Calculated properties

Q: What does HSE06 give for the (110) surface of rutile TiO2 [P42/mnm] (13.0 Å film)?
A: The computed smallest direct gap is 3.563 eV.
In the lab, bulk TiO2 (rutile, P42/mnm) shows a smallest direct gap of 3.2 eV.